- Lu2AuIn intermetallic (space group Fm-3m, no. 225): r²SCAN net magnetic moment μ 0.0 μB/atom
- Cs2PdS2 (cesium palladium sulfide) (space group Immm, no. 71): optB86b-vdW net magnetic moment μ 0.0 μB/atom
- Ca2InN (calcium indium nitride) (space group Cmcm, no. 63): GGA-PBE net magnetic moment μ 0.0 μB/atom
- TbPtGe2 (terbium platinum germanide) (space group Immm, no. 71): GGA-PBE (remark: 4f moments left out) net magnetic moment μ 0.0 μB/atom
- AgFe3CrSe5 (silver iron chromium selenide) (space group Cm, no. 8): r²SCAN net magnetic moment μ 0.0 μB/atom
- half-Heusler GePdZr (space group F-43m, no. 216): r²SCAN net magnetic moment μ 0.0 μB/atom
- H4INSi (space group C2/m, no. 12): r2SCAN+D4 net magnetic moment μ 0.0 μB/atom
- Cl3Cs2I3Th (space group R3, no. 146): r²SCAN net magnetic moment μ 0.0 μB/atom